Calculated properties

At the r2SCAN+rVV10 with HSE06 band edges level, a cubic MgAg (110) contact on orthorhombic AlGaN₂ (010) [wurtzite (10-10)], lattice match 3 (remark: this method failed a lab check: a barrier's change between two metals on one substrate) shows an electron injection barrier of 2.24 eV and a hole injection barrier of 2.15 eV.